According to DFT (r2SCAN), an O atom (neighbours In at 2.05 Å (which has 5 O), In at 2.09 Å (6 O), In at 2.16 Å (6 O); 2.6 Å from the defect) at interstitial H (charge -1; as H on metal; nearest metals In at 1.7 Å, Ga at 2.4 Å, In at 2.6 Å, In at 3.1 Å and In at 3.2 Å) in amorphous-phase InGaZnO4 (remark: such values missed their lab check; a learned potential made the glass; usually not the lowest form at this charge) has a quadrupole coupling C_Q of ¹⁷O of 4.36 MHz and a field-gradient asymmetry η of 0.27.